1. TiV2C3 (C2/m): DFT (r2SCAN) energy of formation -0.69 eV per atom